Crystal; Symmetry; Functional; Result
Re₂Se₃S; P1̄; the study of doping limits (r2SCAN+rVV10, against HSE06's band edges); "p-type Fermi-level pinning energy above the valence-band maximum -1.10 eV; n-type doping limit below the CBM -0.14 eV"
HfZnN₂; P3m1; the study of doping limits (r2SCAN, against HSE06's band edges); "p-type Fermi-level pinning energy above the valence-band maximum 1.22 eV; n-type doping limit below the CBM 1.11 eV"
Bi₆SeO₁₂; R3̄; the study of doping limits (r2SCAN, against HSE06's band edges); p-type Fermi-level pinning energy above the valence-band maximum 1.21 eV
Ca₃TeSe₂; Immm; the study of doping limits (r2SCAN+rVV10, against HSE06's band edges); "p-type Fermi-level pinning energy above the valence-band maximum -0.58 eV; n-type doping limit below the CBM -1.17 eV; larger of the doping-limit offsets EC − E_lim(n) and E_lim(p) − EV -0.58 eV"